1. cyclic adsorbate cyclo[CH2CH2CH2CH2CH] on a Pt(111) slab: rev-vdW-DF2 (remark: this method missed its lab check) formation energy (against CH4(g) and H2(g)) 3.10 eV
2. (110) surface of molybdenum, initially bare, with 1.2 chlorine atoms added per square nanometer, recoil ejection of MoCl from the surface, kick along the outward normal to the group MoCl as a whole with ligands that it shared with its neighbours, which has 10 Mo-Mo and 2 Cl-Mo bonds to the surface and whose Mo lies 1.92 Å below the highest atom, 0.84 nm² cell at 0 K: r2SCAN molecular dynamics (remark: not checked against measurements) outward kinetic energy left to the MoCl once it has escaped (estimated after a recoil of 9.083 eV) 0.10 eV, outward kinetic energy left to the MoCl once it has escaped (estimated after a recoil of 9.583 eV) 0.56 eV, outward kinetic energy left to the MoCl once it has escaped (estimated after a recoil of 11.82 eV) 2.85 eV
3. reaction MoI4(g) + 8 SiH3Cl(g) → MoSi2(s) + 4 SiCl2(g) + 2 SiI2(g) + 12 H2(g), per MoI4 consumed: CCSD(T) with measured sublimation enthalpies and rev-vdW-DF2's formation energy of the solid reaction enthalpy at 298 K 4.26 eV
4. the gas-phase ligand exchange Sn(N(CH3)2)4 + SiH2Cl2 → Sn(N(CH3)2)3Cl + SiH2ClN(CH3)2: r2SCAN-D4//ωB97X-D3(BJ) (remark: not checked against measurements; part of the path wasn't followed, so the barrier may be higher; a lower saddle may exist) activation enthalpy at 298 K (from separated reactants, singlet path) -9.0 kJ/mol